{"compound": "H2KNaS2", "space_group": "Pm", "method": "DFT (PBE)", "theoretical minimum vertical band gap [eV]": 2.888}
{"compound": "GaGeInSe4", "space_group": "I-4m2", "system": "on the lattice of GeBiGaSe4", "method": "r2SCAN meta-GGA", "DOS at the Fermi level [states/eV per atom]": 0.313}
{"compound": "zincblende gallium antimonide", "space_group": "F-43m", "system": "+3% uniaxial strain along [111]", "method": "rev-vdW-DF2", "average volume per atom [Å^3/atom]": 30.7}
{"compound": "SSe5V2Zr", "space_group": "P3m1", "system": "-2.4% biaxial strain in the (0001) plane", "method": "PBE+D3(BJ)", "out-of-plane strain normal to (0001) [%]": 1.825}